DFT results

| crystal | system | method | remark | q for E_VBM ≤ E_F ≤ E_CBM in a-In2O3 [e] |
|---|---|---|---|---|
| oxygen vacancy near the a-HfO2/a-In2O3 interface | 1.0 Å from interface 1 in a-HfO2, coordinated by 3 Hf and 1 In | HSE06 hybrid DFT | one site in one model; shallow levels aren't counted; a lower structure may be missing | 2 |